DFT results

Q: What does DFT-HSE06 give for the point defect Sb_{Mo} (site 3 of 3) in ordered W1.5Mo1.5CrN4 (P3m1) (11.1% Sb doping) (remark: doubtful: the cells may be in different spin or electronic states, so their differences needn't come from the stated change)?
A: The average DOS within approximately ±0.4 eV of the Fermi level is 0.223 states/eV per atom, the spin polarization around the Fermi energy is -10.00 %, the total magnetization of the cell is 15.99 Bohr magnetons and the maximum spin magnetic moment on a single atom is 2.720 Bohr magnetons.